We ran EAM (force field) on CoCu2 (P-62m) and found that its Hill shear modulus is 37.66 GPa, its VRH-averaged elastic modulus E is 103.0 GPa, its elastic constant C11 is 197.7 GPa, its elastic constant C12 is 98.61 GPa, its elastic constant C13 is 77.47 GPa and its elastic constant C33 is 260.7 GPa.
When B1 beryllium telluride is calculated with PBEsol, the volume is 18.7 Å³ per atom.
We ran rMS-RPBEl on Ni6Ga4AlTl (I4/mmm) and found that its density of states within about 0.4 eV of the Fermi energy is 0.430 states/eV per atom.
We ran MACE-MPA-0 (machine-learned potential) on YAlSi2O7 (C2) and found that its Hill shear modulus is 72.48 GPa, its VRH-averaged elastic modulus E is 188.1 GPa, its Poisson's ratio (Voigt–Reuss–Hill average) is 0.298, its longitudinal wave velocity of the polycrystalline aggregate is 8.137 km s⁻¹, its vt (polycrystal) is 4.368 km s⁻¹ and its Debye temperature from elastic constants is 647.3 K.
When SrAuGa3 (I4mm) is calculated with HSE06, the wavenumber of the lowest-lying optical phonon at the Brillouin zone centre (negative if imaginary) is 68.32 cm^-1.
We ran PBEsol on AgLi2AsS4 (I-42m) and found that its optical anisotropy Δn (ne − no) is -0.217.
As measured, unstrained Mg2Si (Fm-3m) has a smallest direct gap of 2.17 eV. We ran WC on cubic dimagnesium silicide (+1% uniaxial strain along [111]) (remark: doubtful: the gap is so narrow that the bands may be crossed or inverted) and found that its computed minimum direct band gap is 1.747 eV.
We ran MS-PBEl on disilicon dinitride oxide (Si2N2O) (Cmc21) (+2.25% shear strain between [001] and [100]) and found that its computed VBM–CBM gap is 5.54 eV.
When ordered In0.4Sc0.2Al0.4N (R3m) is calculated with PBEsol, the formation energy from the elements is -0.81 eV/atom.
We ran r2SCAN on BAl2N3 (Cc) and found that its total (electronic + ionic) dielectric constant is 9.1.
When Na2HgSiS3Se (Cm) (on the lattice of Ag2HgSiS3Se) is calculated with HSE06 (remark: doubtful: a control may not isolate what it is meant to, or may not be quite as described; without LO-TO splitting), the ω_max(Γ) is 548 cm^-1.
We ran vdW-DF3-opt2 on Hg2Zn4S3Se3 (P3m1) (-1% uniaxial strain along [0001]) and found that its volume is 23.2 Å³ per atom.